Within DFT (r2SCAN), an O atom (neighbours Ga at 2.02 Å (which has 5 O), In at 2.08 Å (5 O), In at 2.10 Å (5 O), Zn at 2.40 Å (5 O); 2.55 Å from the defect) at an O vacancy holding one H (charge -1; as H on metal; the missing O was bonded to 1 In, 1 Ga and 1 Zn; nearest metals In at 1.6 Å, Ga at 1.7 Å, Zn at 2.5 Å, Zn at 2.7 Å and Ga at 3.7 Å) in amorphous InGaZnO4 (remark: not checked against measurements; a learned potential made the glass; metals trap two of the electrons, and in HSE06 such forms are almost never as stable as charge +1; without the cell's charged background, about 0.2 eV higher per unit of positive charge; with the core hole its sign may differ) is found to have an initial-state O 1s binding-energy shift (relative to its element's mean in the defect-free film) of -0.24 eV and an initial-state O 1s binding-energy shift (relative to the same atom without the defect) of -1.04 eV.